r2SCAN meta-GGA predicts that H_i in cubic ordered Ga0.875Al0.125As in F-43m (an ordered alloy) has a Bader charge of the H atom in charge state +1 of -0.32 e and a Bader charge of the H atom in charge state -1 of -0.73 e.